We ran DFT-PBEsol on the band of the Si-Si stretch of SiH2 bonded to two Si (mixed with the Si-Si stretch of SiH3 bonded to Si; motion of the slab's own bonds; one mode per cell) at the reacting site after the step Si2H6(g) → Si2H5* + H* (at two bonded surface atoms (bare Si and bare Si)) on otherwise H-saturated Si(110) surface (computational cell 1.3 nm² in area) (remark: not checked against measurements; the product may have lower forms) and found that its IIR per cell (E ⊥ surface) is 0.0 km/mol.
We ran r2SCAN+rVV10 on the band of the scissor of NH2 bonded to Mo (one mode per cell) at the reacting site after the step N-MoCl4* + NH3 → N-MoCl3(NH2)* + HCl (earlier: MoCl5 binds at N-H and loses Cl as HCl; one surface proton had also moved) on (0001)-oriented β-Si₃N₄ with 6.0 NH₂ and 6.0 NH surface species per nm² (computational cell 1.5 nm² in area) (remark: not checked against measurements; the product may have lower forms) and found that its IIR per cell (E ⊥ surface) is 19 km/mol.
When the band of the O-H stretch of weakly hydrogen-bonded OH bonded to Hf and Si (one mode per cell) at the reacting site after the step Hf-O-H* + ZrCl4 → Hf-O-ZrCl3* + HCl (earlier: HfCl4 binds at O-H and loses Cl as HCl, then H2O replaces the grafted group's Cl with OH, releasing HCl (three times)) on OH-terminated α-cristobalite SiO₂(101) with 4.9 single Si-OH groups per nm² (computational cell 1.6 nm² in area) is calculated with rev-vdW-DF2 (remark: not checked against measurements; the product may have lower forms), the IIR per cell (E ⊥ surface) is 5.3 km/mol.